DFT results

## Pt2HfS3Se3 (P3m1, trigonal), phosphorus-for-sulfur substitution (PS) (site 1 of 3), substitution level 1/12
r2SCAN+rVV10 results
remark: doubtful: the moment doesn't fit the electron count, so bands are partly filled on this k-mesh
net spin magnetic moment per cell: 0.561 μB
maximum local spin moment: 0.087 μB

## Mg4CuO5 (I4/mmm), Sb substituting for Cu, 1 in 5
HSE06 results
net spin magnetic moment per cell: 1 μB
maximum local spin moment: 0.194 μB

## Ga2B3N5 (Cm, monoclinic), neutral nitrogen vacancy (VN) (site 5 of 5), 30-site supercell
optB86b-vdW results
remark: doubtful: the moment doesn't fit the electron count, so bands are partly filled on this k-mesh
net spin magnetic moment per cell: 0.509 μB
maximum local spin moment: 0.069 μB

## FeMgRb2H6 (P-3m1, trigonal), neutral hydrogen vacancy (VH), 60-site supercell
r2SCAN+rVV10 results
net spin magnetic moment per cell: 1 μB
maximum local spin moment: 1.219 μB

## WO3 (P-42_1m, tetragonal), indium-for-tungsten substitution (InW), substitution level 1/8
r2SCAN results
net spin magnetic moment per cell: 3 μB
maximum local spin moment: 0.803 μB

## ZrCu2Tl2S4 (P-1, triclinic), antimony-for-sulfur substitution (SbS) (3-fold site), substitution level 1/12
r2SCAN results
remark: doubtful: the moment doesn't fit the electron count, so bands are partly filled on this k-mesh
net spin magnetic moment per cell: 0.778 μB
maximum local spin moment: 0.103 μB

## CrBaS2 (P4/nmm, tetragonal), copper-for-chromium substitution (CuCr), substitution level 1/8
r2SCAN results
net spin magnetic moment per cell: 3.047 μB
maximum local spin moment: 3.389 μB

## GaIn2PAs2 (Pm, monoclinic), tin-for-arsenic substitution (SnAs) (site 4 of 4), substitution level 1/8
HSE03 results
remark: doubtful
net spin magnetic moment per cell: 0.015 μB
maximum local spin moment: 0.006 μB

## Cs3ClBr2 (P-3m1, trigonal), neutral cesium vacancy (VCs) (next to 3 Br and 3 Cl), 24-site supercell
r2SCAN+D3(BJ) results
net spin magnetic moment per cell: 0.963 μB
maximum local spin moment: 0.169 μB

## Ag6TeO6 (R-3, rhombohedral), neutral silver vacancy (VAg), 26-site supercell
r2SCAN results
remark: doubtful: the moment doesn't fit the electron count, so bands are partly filled on this k-mesh
net spin magnetic moment per cell: 0.806 μB
maximum local spin moment: 0.058 μB

## SiO2 (P1, triclinic), gold-for-silicon substitution (AuSi) (site 2 of 4), substitution level 1/8
revTPSS results
net spin magnetic moment per cell: 1 μB
maximum local spin moment: 0.502 μB
median energy of optical transitions: 10.23 eV

## Pt4Zr3Sb4 (I-42m, tetragonal), neutral antimony vacancy (VSb) (8-fold site), 33-site supercell
r2SCAN results
remark: doubtful: the moment doesn't fit the electron count, so bands are partly filled on this k-mesh
net spin magnetic moment per cell: 0.629 μB
maximum local spin moment: 0.067 μB

## BaHOBr (Pnma), Te substituting for Br, 1 in 8
r2SCAN results
net spin magnetic moment per cell: 1 μB
maximum local spin moment: 0.574 μB

## stannite CdAg2GeSe4 (I-42m, tetragonal), nickel-for-silver substitution (NiAg), substitution level 1/10
r2SCAN+rVV10 results
net spin magnetic moment per cell: 1.074 μB
maximum local spin moment: 0.890 μB

## Ga7P3As2Sb2 (Cm, monoclinic), neutral gallium vacancy (VGa) (next to 4 Sb), 42-site supercell
HSE06 results
remark: doubtful
net spin magnetic moment per cell: 0.500 μB
maximum local spin moment: 0.081 μB

## CrInS3, phosphorus-for-sulfur substitution (PS) (next to 1 Cr and 2 In) in a sheet, substitution level 1/12
vdW-DF-C09 results
net spin magnetic moment per cell: 11 μB
maximum local spin moment: 3.010 μB

## AlCuSTe (Cc, monoclinic), bismuth-for-tellurium substitution (BiTe), substitution level 1/8
r2SCAN results
net spin magnetic moment per cell: 1 μB
maximum local spin moment: 0.202 μB

## Nb2Cu3O8 (P-1, triclinic), fluorine-for-oxygen substitution (FO) (site 4 of 4), substitution level 1/16
r2SCAN+rVV10 results
remark: not the ground state
net spin magnetic moment per cell: 5 μB
maximum local spin moment: 0.669 μB

## AgBiF4 (I41md), Pb substituting for Bi, 1 in 4
r2SCAN+SOC results
net spin magnetic moment per cell: 0.946 μB
maximum local spin moment: 0.347 μB
maximum absolute site-resolved orbital moment m_orb: 0.095 μB

## Be2NaRb3F8 (P-3m1, trigonal), neutral fluorine vacancy (VF) (5-fold site), 28-site supercell
PBEsol results
net spin magnetic moment per cell: 1 μB
maximum local spin moment: 0.044 μB

## MnFr3O4 (Imm2, orthorhombic), chlorine-for-oxygen substitution (ClO) (6-fold site), substitution level 1/16
r2SCAN results
net spin magnetic moment per cell: 9 μB
maximum local spin moment: 2.316 μB

## CsGdS2 (R-3m), neutral Gd interstitial, 28-atom cell
PBEsol results
remark: doubtful
net spin magnetic moment per cell: 56.07 μB
maximum local spin moment: 6.897 μB

## KTaO3 (Pm-3m), Sn substituting for Ta, 1 in 8
AM05 results
remark: doubtful
net spin magnetic moment per cell: 0.043 μB
maximum local spin moment: 0.003 μB

## Ga3In3AsSb5 (P3m1, trigonal), neutral indium vacancy (VIn) (site 1 of 3), 36-site supercell
B1WC results
remark: doubtful
net spin magnetic moment per cell: 0.500 μB
maximum local spin moment: 0.080 μB

## CrSbSe (P2_13, cubic), neutral antisite selenium on the chromium sublattice (SeCr), 24-site supercell
TASK results
net spin magnetic moment per cell: 22 μB
maximum local spin moment: 3.643 μB

## Al2CaSiO6 (Cc, monoclinic), antimony-for-silicon substitution (SbSi), substitution level 1/4
r2SCAN results
net spin magnetic moment per cell: 1 μB
maximum local spin moment: 0.227 μB

## InAuRa2O4 (P4/mmm, tetragonal), lead-for-gold substitution (PbAu), substitution level 1/4
r2SCAN results
net spin magnetic moment per cell: 1.001 μB
maximum local spin moment: 0.227 μB

## Al2MgSe4, germanium-for-aluminum substitution (GeAl) in a sheet, substitution level 1/8
mBEEF results
remark: doubtful: the moment doesn't fit the electron count, so bands are partly filled on this k-mesh
net spin magnetic moment per cell: 0.556 μB
maximum local spin moment: 0.110 μB

## MnSr3N3 (Cmcm, orthorhombic), neutral strontium vacancy (VSr) (site 2 of 2), 28-site supercell
PBEsol results
net spin magnetic moment per cell: 0.016 μB
maximum local spin moment: 1.035 μB

## double perovskite PtCoLa2O6, neutral lanthanum vacancy (VLa), 40-site supercell
PBEsol results
net spin magnetic moment per cell: 15 μB
maximum local spin moment: 2.585 μB

## alpha-Si3N4, niobium-for-silicon substitution (NbSi) (site 2 of 2), substitution level 1/24
MS1 results
net spin magnetic moment per cell: 1.001 μB

## Mg5SSe4 (Immm, orthorhombic), phosphorus-for-sulfur substitution (PS), substitution level 1/7
PBEsol results
net spin magnetic moment per cell: 1 μB
maximum local spin moment: 0.350 μB